Simulation summary

Within MS-PBEl, the point defect Cs$_{\mathrm{Ba}}$ (site 1 of 2) in trigonal Ba$_3$InSb$_2$O$_9$ (P$\bar{3}$m1) (11.1% Cs) is found to have a DOS within ~0.4 eV of E$_F$ of 0.041 states/eV per atom. Within rVV10, a nanosheet of rhombohedral Zr$_3$TaSe$_8$ (R$\bar{3}$m) (1 layer) is found to have a WF of 5.1 eV. Within DFT (r2SCAN), the point defect Au$_{\mathrm{Ti}}$ in hexagonal close-packed titanium (1 in 36) is found to have a ΔE$_{sub}$ of -0.8 eV. Within DFT (r2SCAN), a tetragonal Ca$_5$Au$_4$Ge(110) slab (P4/mmm) (10.0 Å film) is found to have a WF of 2.9 eV. Within HISS+SOC, a trigonal Ba$_3$Se$_2$Po(10$\bar{1}$0) slab (P$\bar{3}$m1) (12.3 Å film) is found to have an E$_{vac}$ − E$_{CBM}$ of 2.5 eV. Within DFT (r2SCAN), the (110) surface of MnFeNi2 (Pmmm) (8.1 Å film) (remark: not the ground state; doubtful: it includes the strain energy of another functional's geometry) is found to have a surface energy of 1.8 J m⁻². a tetragonal VWGeSi$_3$(110) slab (P4mm) (4.5 Å film) was studied in DFT (r2SCAN), where its WF equals 4.4 eV. The point defect Mg$_{\mathrm{Zn}}$ in orthorhombic ordered Cd$_{0.25}$Hg$_{0.25}$Zn$_{0.5}$Te (Pmm2) (1 in 8) was studied in DFT (LDA), where its calculated maximum gap around the Fermi energy equals 0.419 eV and its calculated highest occupied to lowest unoccupied eigenvalue gap equals 0.419 eV. Within DFT (r2SCAN), monoclinic Cu$_2$HgGeSTe$_3$ (Cm) is found to have a formation energy of -0.2 eV per atom. Within DFT (r2SCAN), a neutral Ti interstitial in ScTi2VO6 (R3) (40-atom cell, from the pure elements) (remark: doubtful: the reference from which the result counts may be unsound) is found to have a defect formation enthalpy ΔH$_f$ of 0.4 eV. Within r2SCAN+SOC, tetragonal Mg$_9$InSn$_2$ (P4/mmm) (remark: doubtful) is found to have a DOS within ~0.4 eV of E$_F$ of 0.328 states/eV per atom. The (010) surface of RhNbO4 (P2/c) (17.1 Å film) was studied in DFT-PBEsol, where its surface energy equals 1.6 J m⁻². Li substituting for Al in β-Al2TiO5 (Cmcm) (1 in 12) was studied in DFT-PBEsol (remark: doubtful: the moment doesn't fit the electron count, so bands are partly filled on this k-mesh), where its total spin moment per cell equals 1.091 Bohr magnetons and its highest spin moment of any atom equals 0.439 Bohr magnetons. a cubic BaBi$_3$(311) slab (Pm$\bar{3}$m) (7.6 Å film) was studied in hybrid DFT (HSE06) (remark: doubtful: it includes the strain energy of another functional's geometry), where its surface energy equals 0.3 J m⁻². Within DFT (r2SCAN), the neutral point defect V$_{\mathrm{Hg}}$ (site 1 of 2) in trigonal Cd$_2$HgTe$_3$ (P3m1) (36-atom cell, from the pure elements) (remark: doubtful) is found to have a defect formation enthalpy ΔH$_f$ of 1.9 eV. Within v2-sregTM, hexagonal CaPd$_2$Sn (P6$_3$/mmc) is found to have a DOS within ~0.4 eV of E$_F$ of 0.506 states/eV per atom.